Formula & Method & Remark & Reaction energy for separately adsorbed reactants and products [eV] \\
\hline
HN(CH$_{3}$)$_{2}$* → CH$_{3}$NHCH$_{2}$* + H* on Ru(10$\bar{1}$1) & RPBE//rev-vdW-DF2 & not checked against measurements & -0.20 \\